| Crystal | Symmetry | Method | Result | experimental value |
|---|---|---|---|---|
| ordered LiBa0.5Ca0.5Sb | P-3m1, #164 | DFT (PBEsol) | density 4.457 g/cc; mean nearest-neighbor separation 2.981 Å; length of lattice vector a 4.800 Å; unit-cell parameter c 8.119 Å; average nearest-neighbor distance at the 3-coordinate Sb site 2.803 Å | - |
| HfSH2 | Pmn21 | r2SCAN meta-GGA | density 8.055 g/cc; mean nearest-neighbor separation 2.096 Å; length of lattice vector a 3.422 Å; b 4.745 Å; unit-cell parameter c 5.397 Å; average nearest-neighbor distance at the 14-coordinate S site 2.760 Å | - |
| Sn3P4 | P-43m, #215 | r2SCAN meta-GGA | density 4.502 g/cc; mean nearest-neighbor separation 2.546 Å; length of lattice vector a 5.615 Å; average nearest-neighbor distance at the 4-coordinate Sn site 2.546 Å | - |
| BaRhZn2 | R-3m, #166 | r2SCAN meta-GGA | density 6.564 g/cc; mean nearest-neighbor separation 2.737 Å; length of lattice vector a 4.352 Å; unit-cell parameter c 17.17 Å; average nearest-neighbor distance at the 6-coordinate Zn site 2.605 Å | - |
| BaGeF6 | R-3m | HSE06 hybrid DFT | density 4.777 g/cc; mean nearest-neighbor separation 1.930 Å; length of lattice vector a 7.380 Å; unit-cell parameter c 7.162 Å; average nearest-neighbor distance at the 6-coordinate Ge site 1.803 Å | density = 4.56 g/cm³, a = 7.3, c = 7.11 Å (BaSiF6 type) |
| Ca3GeO5 | P-43m, #215 | HSE06 hybrid DFT | density 3.499 g/cc; mean nearest-neighbor separation 2.041 Å; length of lattice vector a 5.059 Å; average nearest-neighbor distance at the 6-coordinate Ca site 2.429 Å | Ca3GeO5 (triclinic, P-1): density = 3.55 g/cm³ |
| RbBr2 | C2/m, #12 | r2SCAN meta-GGA | density 3.344 g/cc; mean nearest-neighbor separation 2.951 Å; length of lattice vector a 6.643 Å; b 6.643 Å; unit-cell parameter c 11.52 Å; lattice angle β of the conventional cell 106.5 deg | - |
| Li4S3OH4 | Pm, #6 | HSE06 hybrid DFT | density 1.480 g/cc; mean nearest-neighbor separation 1.505 Å; length of lattice vector a 5.283 Å; b 5.783 Å; unit-cell parameter c 5.297 Å; lattice angle β of the conventional cell 93.52 deg | - |
| HfTi2S3Se2Te | Cm, #8 | r²SCAN+D3(BJ) | density 5.346 g/cc; mean nearest-neighbor separation 2.507 Å; length of lattice vector a 13.75 Å; b 3.553 Å; unit-cell parameter c 8.739 Å; lattice angle β of the conventional cell 107.4 deg | - |
| LaInAlGe2 | P3m1, #156 | DFT (PBEsol) | density 5.965 g/cc; mean nearest-neighbor separation 2.747 Å; length of lattice vector a 4.458 Å; unit-cell parameter c 6.889 Å; average nearest-neighbor distance at the 6-coordinate La site 3.127 Å | - |
| MgNbCu4 | F-43m, #216 | r2SCAN meta-GGA | density 7.525 g/cc; mean nearest-neighbor separation 2.577 Å; length of lattice vector a 6.895 Å; average nearest-neighbor distance at the 16-coordinate Nb site 2.890 Å | - |
| Cs2RbNi3H9 | R-3m, #166 | r2SCAN meta-GGA | density 4.556 g/cc; mean nearest-neighbor separation 1.960 Å; length of lattice vector a 5.873 Å; unit-cell parameter c 19.64 Å; average nearest-neighbor distance at the 6-coordinate Ni site 1.736 Å | - |
| Zr4FeNi | P4/mmm, #123 | r2SCAN meta-GGA | density 7.158 g/cc; mean nearest-neighbor separation 2.785 Å; length of lattice vector a 3.245 Å; unit-cell parameter c 10.56 Å; average nearest-neighbor distance at the 14-coordinate Zr site 3.106 Å | - |
| SnGeBi2S5 | R3m, #160 | r²SCAN+rVV10 | density 5.625 g/cc; mean nearest-neighbor separation 2.681 Å; length of lattice vector a 3.926 Å; unit-cell parameter c 51.05 Å; average first-shell bond length around the S site 2.895 Å | - |
| CaHgNi4 | F-43m | r2SCAN meta-GGA | density 9.276 g/cc | - |
| Zn2PS4 | I-42m | r2SCAN meta-GGA | density 3.352 g/cc; mean nearest-neighbor separation 2.243 Å; unit-cell parameter c 9.801 Å | - |